Calculated properties

Crystal; System; Functional; Result
gas-phase protolysis Ti(N(CH3)2)2Cl2 + HCOOH → Ti(N(CH3)2)(HCOO)Cl2 + HN(CH3)2; -; ωB97X-D3(BJ); "Ti-O distance (new bond in the first product) 2.10 Å; Ti-O Mayer bond order (new bond in the first product) 1.11; Hirshfeld charge on the Ti in the first product 0.48 e; H-N distance (new bond in the second product) 1.01 Å; H-N Mayer bond order (new bond in the second product) 0.98"
the intermediate in the aqueous cleavage of the Ti-O bond of Ti(OH)3-OTi(OH)3 (a cluster model of TiO2) by HF with H3O⁺; "3 further explicit waters, etchant at 1 mol/L, its parts already together, a path on which the metal first binds the new group; at this point: with the bond whole and a new group other than water on the metal"; B3LYP-D4/C-PCM; "Ti-O distance (bond to the leaving group) 1.735 Å; Ti-F distance (new bond) 1.834 Å; angle between the new bond and the bond to the leaving group 104 degrees"
first intermediate along the pathway for aqueous Ti–O cleavage by HF in TiO2 modeled as the Ti(OH)3-OTi(OH)3 cluster; "no further explicit waters, etchant at 1 mol/L, a path on which the metal first binds the new group; at this point: with the bond whole and a new group other than water on the metal"; B3LYP-D4/C-PCM; "Ti-O distance (bond to the leaving group) 1.842 Å; Ti-F distance (new bond) 1.823 Å; angle between the new bond and the bond to the leaving group 97 degrees"